Simulation summary

formula & symmetry & method & principal component of the electric field gradient at the potassium nucleus [10²¹ V/m²] & K quadrupolar asymmetry parameter ηQ & NQR transition frequency of potassium-39 [MHz] & CQ(³⁹K) [MHz] \\
\hline
CaGe2K2O12Te2 & C2/m & r²SCAN & 10.43 & 0.14 & 7.63 & 15.21 \\
Ge2K2O7Pb2 & P-3 & r²SCAN & 0.47 & 0.00 & 0.34 & 0.69 \\